compound  space group  system  method  remark  result
Ga<sub>2</sub>Al<sub>2</sub>AsSb<sub>3</sub>  Fmm2, No. 42  Aem2-type ordering  HSE  -  energy relative to the Pmm2 order -2.988 meV/atom
Al<sub>2</sub>In<sub>2</sub>NPAs<sub>2</sub>  Aem2, No. 39  -  GGA-PBEsol  -  energy relative to the Pmm2 order -32.01 meV/atom
ordered In<sub>0.25</sub>Al<sub>0.75</sub>As  Pc, No. 7  -  sX-LDA  doubtful: it includes the strain energy of another functional's geometry  energy relative to the Pmm2 order 1.161 meV/atom
Y<sub>2</sub>ScGaN<sub>4</sub>  C2, No. 5  -  HSE  -  energy relative to the Pmm2 order 22.36 meV/atom
ordered Ta<sub>0.25</sub>Nb<sub>0.75</sub>N  Cm, No. 8  -  rev-vdW-DF2  doubtful: it includes the strain energy of another functional's geometry  energy relative to the Pmm2 order -0.560 meV/atom
Zn3HgSe4  Fmm2  Aem2 order  HSE  -  energy relative to the Pmm2 order -2.676 meV/atom
TaCoIrAl<sub>5</sub>  P2, No. 3  P2-type ordering  HSE  doubtful: it includes the strain energy of another functional's geometry  energy relative to the Pmm2 order 43.28 meV/atom
CrFePt2  C2/m  -  r²SCAN  doubtful: it includes the strain energy of another functional's geometry  energy relative to the Pmm2 order 4.746 meV/atom
AgGa3AsPSe2  P2  P2 order  GGA-PBEsol  -  energy relative to the Pmm2 order -1.832 meV/atom
CdHgSSe  Ima2, No. 46  -  r²SCAN  -  energy relative to the Pmm2 order -0.510 meV/atom
YTiAu<sub>6</sub>  P1, No. 1  ordering with P1 symmetry, 50% of pairs unlike  HSE  doubtful: it includes the strain energy of another functional's geometry  energy relative to the Pmm2 order 5.732 meV/atom
BeZnSeTe  I-4m2, No. 119  -  HSE  -  energy relative to the Pmm2 order 6.256 meV/atom; hole mass (harmonic mean over directions) 0.301 m_e
Ni<sub>4</sub>Sn<sub>3</sub>Sb  Cm, No. 8  -  optPBE-vdW  doubtful: it includes the strain energy of another functional's geometry  energy relative to the Pmm2 order -0.800 meV/atom
ordered CdS₀.₂₅Se₀.₂₅Te₀.₅  Fmm2  -  GGA-PBEsol  -  energy relative to the Pmm2 order -0.901 meV/atom
GaInPAs  I-4m2, No. 119  -  MACE-MPA-0 (machine-learned potential)  -  energy relative to the Pmm2 order 5.527 meV/atom
MgZnHg<sub>2</sub>SeTe<sub>3</sub>  Pm, No. 6  -  vdW-DF2  doubtful: it includes the strain energy of another functional's geometry  energy relative to the Pmm2 order -2.946 meV/atom